Calculated properties

[HSE06-D3(BJ)//r2SCAN+rVV10] hydroxylated wurtzite ZnO(0001), with 5.6 bridging OH per nm², reaction O-H* + GaCl3 → O-GaCl2* + HCl (first ligand exchange), 1.08 nm² cell (remark: r2SCAN+rVV10 missed its lab check on barriers; the polar slab has an unscreened field; the saddle may be that of another motion): reaction barrier starting from an intermediate, E_act = 2.09 eV, transition-state energy relative to the separated reactants = -2.03 eV, ΔE‡_rev (referenced to an intermediate) = 1.38 eV, overall activation energy, largest rise from any state to a later one, with desorption included = 2.59 eV
[HSE] F on O's site in amorphous InGaZnO4 of low density (5.24 g/cm³), at an O site originally bonded to Ga at 1.82 Å, Zn at 1.90 Å, In at 2.11 Å (remark: a learned potential made the glass; not checked against measurements; one site in one model; in a larger cell the conduction band may take its electrons): (+/-) CTL below the CBM = -0.24 eV
[r²SCAN] amorphous In-Ga-Zn oxide (In:Ga:Zn = 2:2:1), In atom (bonded to 6 O; to 5 O without the defect; 3.72 Å from the defect) at interstitial H (charge -1; as H on metal; nearest metals In at 1.7 Å, Ga at 2.5 Å, Ga at 2.6 Å, Ga at 3.3 Å and Ga at 3.3 Å) (remark: such values missed their lab check, which had only other elements; a learned potential made the glass; the structure isn't a minimum in HSE06; usually not the lowest form at this charge): quadrupole coupling constant C_Q of ¹¹⁵In = 118 MHz, EFG tensor asymmetry = 0.81
[r2SCAN+rVV10] HfF4 adsorbed on diamond(100)-(2×1), with one H on each dimer atom, coverage 0.99 per nm², intact: Q_Bader(adsorbate), net = -0.04 e, adsorption-induced vacuum level shift = 0.31 eV
[optB88-vdW//rev-vdW-DF2] TiF2 adspecies on the Al termination of Al3Ti(110) (remark: the same calculation in rev-vdW-DF2 missed its lab check): E_form (ref. Ti(s), HF(g), H2(g)) = -3.96 eV
[rev-vdW-DF2] adsorbate-free Ru(0001) surface, ordered monolayer of the phosphonic acid C8H19O3P (R-PO(OH)2 → RPO3* + H2, R = octyl), 3.97 molecules per nm², 1 per cell (remark: this kind of calculation missed its lab check): coating thickness t (highest atom of the surface before coating to highest atom of the monolayer, H ignored) = 10.4 Å
[HSE06 on r2SCAN geometries] In2O3 in the amorphous state, O atom (bonded to 3 In; 1.42 Å from the defect) at interstitial H (charge +1; as a hydroxyl; nearest metals In at 2.5 Å, In at 2.6 Å, In at 2.7 Å, In at 2.7 Å and In at 2.7 Å) (remark: such values missed their lab check; a learned potential made the glass): C_Q (e²qQ/h) of ¹⁷O = 3.33 MHz
[r²SCAN] a C dangling bond (backed by three Si) near the interface of SiO2 on the polar faces of 4H-SiC, 1.0 Å into the 4H-SiC from interface 2, the C face, (000-1), of 4H-SiC against SiO2 (remark: one site in one model; the same calculation in HSE06 failed its lab check): position of the 0/-1 charge transition level relative to the valence-band maximum of 4H-SiC = 1.37 eV
[DD-RSH-CAM] rhombohedral AlF3, interstitial molybdenum atom (Mo_i) (remark: a lower state may be missing; less sure for a partly filled d or f shell; an unsure finite-size correction; the carriers may be the host's own; a charge may not be stable; the host's gap may be too wide; this method missed its lab check): (5+/4+) CTL above the VBM = 2.57 eV, (5+/4+) CTL below the CBM = 12.95 eV
[HSE] Dy2O3 (Ia-3), S on O's site: shortest S–Dy bond length, q = 0 = 2.48 Å, off-center displacement of S (charge state 0) = 0.40 Å, shortest S–Dy bond length, q = -1 = 2.49 Å, off-center displacement of S (charge state -1) = 0.41 Å
[PBEsol (partly with r2SCAN force constants) + T-matrix and Boltzmann transport] ZB GaAs, rhenium atom occupying a gallium lattice site (Re_Ga), neutral (remark: the same calculation in r2SCAN missed its lab check; from a small supercell, whose images affect the defect strongly): lattice thermal conductivity at 300 K for a defect concentration of 1 × 10¹⁷ cm⁻³ = 35.9 W m-1 K-1, lattice thermal conductivity κL (300 K, 1e18 defects/cm³) = 35.7 W m-1 K-1, κL at 300 K with 1 × 10¹⁹ defects/cm³ = 33.5 W m-1 K-1, kph (300 K, defect conc. 1e20 cm⁻³) = 23.9 W m-1 K-1, lattice part of the thermal conductivity at 300 K with 1 × 10²¹ defects per cm³ = 10.6 W m-1 K-1
[r2SCAN-D4//ωB97X-D3(BJ)] reaction PH2(NCO)(g) + e⁻ → PH(NCO)⁺(g) + H(g) + 2e⁻ (remark: not checked against measurements): thermochemical threshold at 0 K = 11.81 eV
[PBEsol on HSE06 geometries] α-Al2O3, interstitial iron atom (Fe_i), charge -1, spin 1/2, about C1 symmetry, nucleus: Al with 4 O at 1.78 to 2.20 Å and 1 Fe at 2.14 Å, 2.14 Å from the atom with the most spin (remark: this charge is never the stable one): ²⁷Al CQ = -17.3 MHz, spin density integrated over the atom's Voronoi cell = -0.030 electrons
[LDA on r2SCAN+rVV10 geometries] paired Al_Hf and V_O at the 180° DW on (010) in o-Hf0.5Zr0.5O2 (Pca2_1), with the tetragonal pattern reversed and the polar layers in register, which is locally Pbca, cations ordered in planes that alternate along c, charge +1, defect at (0, 0, 0) and (-0.25, -0.25, 0.25) of the non-polar parent's cell, 3-fold O site, one defect per 53 Å² of wall, wall moving with oxygen crossing the cation plane (remark: not checked against measurements): pristine-wall migration barrier for the same area of wall = 0.766 eV
[HSE] α-quartz GeO2, gallium atom occupying a germanium lattice site (Ga_Ge), with the pure elements as reservoirs (remark: not checked against measurements): defect formation energy at mid-gap = 1.22 eV, thermodynamically stable charge state at EF = E_VBM + Eg/2 = -1 e, ΔEf(q = 0) with the Fermi energy at the VBM = 2.53 eV, ΔEf(q = -1) with the Fermi energy at the VBM = 4.14 eV
[B2GP-PLYP-D3(BJ)//ωB97X-D3(BJ)] gas-phase ion-pair formation e⁻ + Hhfac → hfac⁺ (rearranged) + H⁻ + e⁻, parent molecule: hexafluoroacetylacetone (enol), hfac: the neutral radical of the hexafluoroacetylacetonato ligand (remark: not checked against measurements): thermochemical threshold at 0 K = 13.71 eV
[ωB97X-D3(BJ)] gaseous CFBrI2, name: bromofluorodiiodomethane: I–C–I angle = 111 deg
[r2SCAN with HSE06 band edges] 3C-SiC, titanium atom occupying a carbon lattice site (Ti_C) (remark: a lower state may be missing; such peaks were too low in GaN; this method missed its lab check on levels): emission peak energy for radiative hole capture in charge state +1 = 1.57 eV
[RPBE//rev-vdW-DF2] loss of one H atom from adsorbed CH3CH2CHCH2 to the Rh(211) surface, leaving CH3CHCHCH2* and H*: barrier height from the adsorbed reactant to the transition state = 0.16 eV, transition-state energy referenced to the vapour-phase reactant = -0.53 eV
[r2SCAN+rVV10] Nb_Li defect at the (11-20) 180° domain wall in R3c LiTaO3, the Y wall, charge +4, defect at (0.25, 0.25, 0.25) of the non-polar parent's rhombohedral cell, one defect per 81 Å² of wall: min. Nb bond length (most stable DW site) = 1.90 Å, Bader partial charge of the niobium atom at its most favorable site at the domain wall = 2.85 e, min. Nb bond length (preferred domain) = 1.90 Å, Bader charge of Nb in its preferred domain = 2.86 e
[PBEsol ΔSCF on r2SCAN+rVV10 geometries] Si(111), with one H on each top Si atom, surface Si atom (bonded to 2 Si, and to 2 F of the adsorbate; 0.6 Å above the adsorbate-free surface's top heavy atom) beside reacted F2 (split into 2 × F (on Si)), coverage 0.87 per nm² (remark: other products may be lower): BE(Si 2p3/2) relative to E_vac of the surface prior to adsorption (single-line experimental calibration) = 106.06 eV, Si 2p3/2 BE shift from the substrate signal = 1.93 eV
[detailed balance with unit sticking on rev-vdW-DF2] CpH adsorbed on Si-terminated ZrSi2(021) (axes c < a < b) (remark: this method missed its lab check on binding energies): log10(k_des/s⁻¹) at 200 °C = 2.8, log10(k_des/s⁻¹) at 300 °C = 5.4, log10(k_des/s⁻¹) at 400 °C = 7.3
[optB88-vdW//rev-vdW-DF2] CH on B-precovered Ir(111) (23.3 B/nm²), 1.03 nm² cell (remark: the same calculation in rev-vdW-DF2 missed its lab check on clean surfaces; the surface itself rearranges; the layer rearranges into a lower form than its reference; the search may have missed a lower arrangement of the layer): E_f (vs. CH4(g), H2(g)) = -0.44 eV, adsorption energy difference from the bare surface (positive if weaker) = -0.93 eV
[ωB97M-V/SMD//B3LYP-D4] the aqueous cleavage of the Al-O bond of Al(OH)2(H2O)-OSi(OH)3 (a cluster model of a silicate of Al) by HF2⁻, 3 further explicit waters, etchant at 1 mol/L, a path on which the metal first binds the new group (remark: this method missed its lab check; includes the metal's uptake of water; the metal may hold too few waters; forms with a further bridge, which can be much lower, were left out): E_elec(RC) rel. to isolated reactants = -96.0 kJ mol⁻¹, E_elec rel. to isolated reactants (TS1, Al-F formation/H transfer) = -77.4 kJ mol⁻¹, electronic energy ΔE of intermediate 1 (bond unbroken, new ligand other than H₂O on the metal centre) with respect to the free reactants = -130.4 kJ mol⁻¹, electronic energy of transition state 2, where the aluminum–fluorine bond forms, relative to infinitely separated reactants = -109.0 kJ mol⁻¹, electronic energy of the second intermediate (bond intact, new non-water ligand on the metal) relative to separated reactants = -169.8 kJ mol⁻¹, third transition-state electronic energy for 3 hydrogen transfers, referenced to infinitely separated reactants = -102.0 kJ mol⁻¹
[r2SCAN molecular dynamics] adsorbate-free Mo(110), one impact of a neutral 25 eV Ar atom, incident along the normal, on a line that passes 1.56 Å from Mo at the top and 1.68 Å from Mo at the top, slab at 0 K, depths below the host's highest atom, negative above it (remark: one trajectory, not a mean): Ek(slab) after 1.2 fs = 0.00 eV, Ek(slab) after 7.1 fs = 0.00 eV, Ek(slab) after 13 fs = 0.00 eV, Ek(slab) after 19 fs = 0.01 eV, Ek(slab) after 25.3 fs = 0.08 eV, Ek(slab) after 32.8 fs = 1.54 eV
[PBE0-D3(BJ)//ωB97X-D3(BJ)] product complex of the gas-phase reaction Si(CH3)3(OCH3) + Si(NH2)4 → Si(CH3)3(NHSi(NH2)3) + CH3OH, singlet; second reactant: a molecular model of an amino group; surface modeled: silicon nitride (remark: not checked against measurements): enthalpy at 298 K with respect to the infinitely separated reactants = -0.7 kJ mol⁻¹
[transition-state theory on r2SCAN+rVV10] bare Cu(111), RuO4 adsorbed on a full inhibitor layer of 1-hexyne (bound by BuCCH → C6H9* + ½ H2; 6.1 per nm²), less one molecule per cell,, 1.48 nm² cell (remark: not checked against measurements; the inhibitors move aside, over an unknown barrier; with estimated vibrations): Arrhenius activation energy for molecular desorption (250 °C) = 3.68 eV, log10 of the frequency factor for molecular desorption in s⁻¹ at 250 °C = 17.0, log10 k_des (k_des in s⁻¹) for desorption of the intact molecule at 150 °C = -26.8, log10 k_des (k_des in s⁻¹) for desorption of the intact molecule at 250 °C = -18.4, log10 k_des (k_des in s⁻¹) for desorption of the intact molecule at 350 °C = -12.7
[r2SCAN+rVV10] a (110) superlattice of perovskite SrTiO3 and LaAlO3, 1 and 1 cation planes in turn, stress-free, space group Pmma (remark: not checked against measurements): fraction of O character at the top of the valence band = 0.96, normalised weight w_Ti at the conduction band edge = 0.85, normalised weight w_O at the conduction band edge = 0.10
[transition-state theory on HSE06-D3(BJ)//r2SCAN+rVV10] OH-terminated amorphous SiO2 (4.1 OH/nm²), reaction O-H* + O-Zr(NMe2)3* → (O)2Zr(NMe2)2* + HNMe2 (later ligand exchange; following O-H* + Zr(NMe2)4 → O-Zr(NMe2)3* + HNMe2; the grafted Zr is bonded to one O of the surface), 1.45 nm² cell (remark: r2SCAN+rVV10 missed its lab check on barriers; may be largely strain; one patch of a glass that a learned potential made): log10(k/s⁻¹) at 100 °C = 11.4, log10(k/s⁻¹) at 200 °C = 11.7, log10(k/s⁻¹) at 300 °C = 11.8, log10(k/s⁻¹) at 400 °C = 11.9
[scalar-relativistic r2SCAN] an isolated pair of neutral Br and W atoms, lowest electronic state found, the interaction energy over the bare nuclei's repulsion (remark: not checked against measurements; lacks spin-orbit coupling, which matters here): interatomic screening function at 1.8 Å separation = 0.000140, interatomic screening function at 2 Å separation = -8.54e-05, interatomic screening function at 2.2 Å separation = -0.000195
[rev-vdW-DF2] an adlayer of acac on Al-terminated RuAl(100), 1.07 nm² cell, acac: acetylacetonate (remark: a forced packing, past saturation): WF at 5.6 per nm² = 4.39 eV, mean atoms-in-molecules (Bader) net charge per adsorbate at 5.6 per square nanometre = -1.00 e
[PBE0-D3(BJ)//ωB97X-D3(BJ)] reaction ZrI4(g) + e⁻ → ZrI3⁺(g) + I(g) + 2e⁻ (remark: not checked against measurements; includes a large, rough spin-orbit shift): thermochemical threshold at 0 K = 10.77 eV